Computed values

| Crystal | Case | Functional | Remark | Result |
|---|---|---|---|---|
| β-Si3N4(0001) surface with 6.0 NH2 and 6.0 NH groups per nm² | Zr atom (in a molecule with no bond to the surface; bonded to 4 N) of intact adsorbed Zr(NEtMe)4, coverage 0.67 per nm² | r²SCAN ΔSCF on r²SCAN+rVV10 geometries | not checked against measurements; less sure for a transition metal in a compound | core-level Zr 3d5/2 binding-energy shift (relative to Zr bonded to 4 N in gaseous Zr(NEtMe)4) -0.54 eV; initial-state part of the Zr 3d5/2 shift (relative to Zr bonded to 4 N in gaseous Zr(NEtMe)4) 0.18 eV; final-state (screening) part of the Zr 3d5/2 shift (relative to Zr bonded to 4 N in gaseous Zr(NEtMe)4) -0.72 eV |
| hafnon (hafnium silicate) | aluminum–nitrogen complex (Al(Si)–N(O)), charge +3, spin 1/2, about C1 symmetry, nucleus: O with 1 Si at 1.63 Å and 2 Hf at 2.14 to 2.22 Å, 3.14 Å from the atom with the most spin | PBEsol on HSE06 geometries | - | ¹⁷O A_iso -1.50 MHz; anisotropic ¹⁷O hyperfine coupling constant b (A∥ = a + 2b) -1.19 MHz; eQV_zz/h at the ¹⁷O nucleus -2.21 MHz; local spin population from Voronoi analysis 0.007 electrons |
| CaMgSi2O6 with an amorphous structure | one He atom, at one cell's bottleneck, centred 1.92 Å from the nearest atom of the undisturbed glass, closest contact He to Ca 2.14 Å, at the transition state | r²SCAN+rVV10 | a learned potential made the glass; bonds of the glass change; what the saddle joins is unconfirmed; the barrier is only a lower bound for its path | net Bader charge of the helium atom -0.04 e; greatest distance moved by any atom of the glass 1.52 Å; glass strain energy 0.34 eV; residual E_strain (gas removed) 0.12 eV |
| La2Si2O7 with an amorphous structure | one Kr atom, at one cell's bottleneck, in a ring of 5 La and 5 O atoms, centred 1.63 Å from the nearest atom of the undisturbed glass, closest contact Kr to O 2.67 Å | rev-vdW-DF2 on r²SCAN+rVV10 geometries | not checked against measurements; a learned potential made the glass; bonds of the glass change; a lower path may be missing; the top is approximate, as no saddle converged | permeation barrier (highest point on the lowest-barrier path through the glass, relative to the free gas) 3.42 eV; overall diffusion barrier along the optimal minimum-energy path (MEP) through the glass, referenced to the lowest-energy site 3.34 eV |